HSE06 predicts that Li3ClIBr (space group Cc) (remark: doubtful: it includes the strain energy of another functional's geometry) has a mixing energy relative to Li$_3$ClI$_2$ and Li$_3$ClBr$_2$ in the Imm2 structure of 3.449 meV per atom.